Computed values

The (331) face of magnesium zinc telluride (MgZn₃Te₄) [P4̄3m] was studied in r2SCAN, where its surface energy equals 0.43 J/m2. Within r2SCAN+rVV10, Be2PoTe [P3m1] is found to have a net magnetization of 0.00 μB per atom. Within r2SCAN, intermetallic LaNi₂Ir₃ [P6/mmm] is found to have a r2SCAN resistivity of a square wire of width 8 nm at 300 K of 33.1 micro-ohm cm. The (11-20) surface of NaNbO3 [R3c] was studied in r2SCAN, where its surface energy equals 1.12 J/m2. Within r2SCAN, molybdenum selenide (Mo₇Se₈) [P3₁] is found to have an enthalpy of formation of -0.53 eV per atom. A neutral Nb monovacancy in sodium calcium niobium oxide (Na₃Ca₂NbO₆) [Fddd] (Nb-rich) was studied in PBEsol, where its formation enthalpy equals 15.57 eV. PoS2 [P-3m1] was studied in rev-vdW-DF2 (remark: with spin-orbit coupling), where its formation energy with respect to competing phases equals 57 meV per atom. Within r2SCAN+rVV10, Ac9 Ra1 Sb6 Se1 Te3 [P4/mmm] is found to have a mass per unit volume of 7.51 g cm⁻³, a formation energy with respect to competing phases of 29 meV per atom, an atomization energy per atom of 4.84 eV per atom and a total density of states (TDOS) at E_F of 0.30 per eV per atom. Within r2SCAN, intermetallic Co₂NiPt₃(001) [C2/m] is found to have a surface energy of 1.26 J/m2. iron tin boride (Fe₄Sn₂B) [I4/mcm] was studied in r2SCAN, where its mass per unit volume equals 7.81 g cm⁻³, its atomization energy per atom equals 4.48 eV per atom and its total density of states (TDOS) at E_F equals 0.517 per eV per atom. Within r2SCAN, Pt2Ag3F [P-3m1] is found to have an enthalpy of formation of -0.43 eV per atom. Within r2SCAN, lutetium iron oxide (Lu₂Fe₃O₇) [Pnnm] is found to have a maximum atomic magnetic moment μ_max of 3.71 Bohr magnetons, a spontaneous magnetization of 0.00 T and an energy advantage of parallel spin alignment over the best alternative arrangement of -74 meV per magnetic atom.